PET-OMat-S (machine-learned potential) run on TiW5N6 (space group P-31m) finished: shear modulus (VRH average) = 233.7 GPa, E_Hill = 575.2 GPa, elastic modulus C11 = 594.2 GPa, elastic modulus C12 = 255.7 GPa, elastic modulus C13 = 177.0 GPa, elastic modulus C33 = 805.3 GPa
DFT-PBEsol run on hexagonal close-packed palladium finished: elastic modulus C33 = 300.8 GPa, elastic modulus C44 = 31.62 GPa, Hill-averaged Poisson ratio = 0.402, aggregate compressional wave velocity VP = 4.622 km/s, speed of sound (shear waves, polycrystal) = 1.868 km/s, θD^el = 257.7 K [experimental value: Pd (Fm-3m): Poisson's ratio 0.393 (polycrystal, 291 K, pure, cast), transverse speed of sound 1932 m/s (polycrystal, 293 K); Pd (fcc, Fm-3m): longitudinal speed of sound 4540 m/s (293 K), Debye temperature 275 K (calorimetric, approximate)]
DFT (LDA) run on HfVNb2N4 (space group P2/m) finished: density of states N(E) averaged over approximately EF ± 0.2 eV = 0.546 states/eV per atom
PBE+D3(BJ) run on W2Mo2S3Se5 (space group P3m1), P = 4 GPa finished: lattice parameter a = 3.191 Å, c = 24.13 Å, volumetric mass density = 8.201 g cm⁻³, mean nearest-neighbour (NN) spacing = 2.454 Å, shortest center-to-vertex distance in the W coordination polyhedron = 2.401 Å, maximum first-shell W–neighbour separation r_max = 2.521 Å
rVV10 run on SnGeSbGaS5 (space group P3m1) finished: cell volume per atom = 23 Å³/atom
DFT-PBE run on EuTiO3 (space group Pm-3m), +1% uniaxial strain along [110] finished: volumetric mass density = 6.760 g cm⁻³, mean nearest-neighbour (NN) spacing = 2.126 Å, shortest center-to-vertex distance in the O coordination polyhedron = 1.960 Å, maximum first-shell O–neighbour separation r_max = 1.971 Å, strain averaged over the two transverse directions = -0.266 % [experimental value: unstrained EuTiO3 (perovskite type, Pm-3m): density 6.952 g/cm³ (X-ray cell volume)]
DFT-PBE run on MgZnO2 (space group Pmn21), -2.4% uniaxial strain along [001] finished: cell volume per atom = 12 Å³/atom
MACE-MPA-0+D3(BJ) (machine-learned potential) run on Bi2Se2ICl (space group Pmn21) (remark: doubtful: it relaxed to a cell whose proportions differ from the given one's by over 8%) finished: cell volume per atom = 31 Å³/atom
PET-OMAD-S (machine-learned potential) run on Ba2PbTiO6 (space group Pmm2), uniaxial strain ∥ [100]: -3.6%, transverse dimensions constant finished: strain energy Es = 14.43 meV per atom, stress along the uniaxial loading direction (positive for tension) = -8.763 GPa
DFT-PBEsol run on Li6SbBi (space group R-3m), +1% biaxial strain in the (0001) plane, other dimensions held (remark: doubtful) finished: static dielectric constant κ = 24
rev-vdW-DF2 run on TaSnPt2Te8 (space group P2/m), (001) plane strained biaxially by -0.75% finished: density of states N(E) averaged over approximately EF ± 0.4 eV = 0.575 states/eV per atom, strain energy Es = 0.724 meV per atom, mean in-plane normal stress in the tension-positive convention = -0.511 GPa
DFT (r2SCAN) run on ZrNb2MoN4 (space group Cm) finished: density of states N(E) averaged over approximately EF ± 0.2 eV = 0.262 states/eV per atom
DFT-PBEsol run on RuFe2Pt (space group P4/mmm), +0.8% strain applied along the [110] axis finished: net magnetic moment μ = 0.0 μB/atom
PET-OMAD-S (machine-learned potential) run on ScInN2 (space group C2) finished: formation energy = -0.9 eV/atom
DFT-PBE run on Zr4Co7Ge6 (space group Im-3m), (111) plane strained biaxially by +2.4% finished: cell volume per atom = 15 Å³/atom
MACE-MPA-0+D3(BJ) (machine-learned potential) run on ScGa2AlO6 (space group R3) (remark: without LO-TO splitting) finished: highest optical phonon frequency at Γ = 677 cm⁻¹
HSE06@PBE run on Zn4Sn2SiGeO12 (space group R3), at 2.5 GPa finished: calculated direct gap Eg,dir = 3.414 eV
LAK run on Cu3Au-type AuAg3 (remark: doubtful) finished: ⟨vF⟩ = 11.48 10⁵ m/s
PET-OMat-S (machine-learned potential) run on Nb3WO8 (space group Cmmm), -2% biaxial strain in the (010) plane finished: strain energy Es = 15.51 meV per atom, mean in-plane normal stress in the tension-positive convention = -10.63 GPa
PET-MAD-S 1.6 (machine-learned potential) run on ZrTiSi4 (space group Amm2), +2% biaxial strain in the (001) plane finished: strain energy Es = 10.96 meV per atom, mean in-plane normal stress in the tension-positive convention = 5.512 GPa
DFT-PBE run on Ta2NbC3 (space group Immm), +3.6% shear deformation between [100] and [010] finished: calculated energy gap = 0.0 eV
HSE06@PBE run on PtPdSe2S2, two-dimensional crystal, uniaxial strain of +1.5% parallel to the shortest primitive vector, no Poisson relaxation finished: calculated direct gap Eg,dir = 2.320 eV
DFT-PBEsol run on In2AlAs3 (space group C222) finished: effective mass of electrons = 0.03 m_e
PET-OMat-S (machine-learned potential) run on PtNiSi2 (space group Pmc21) finished: cell volume per atom = 14 Å³/atom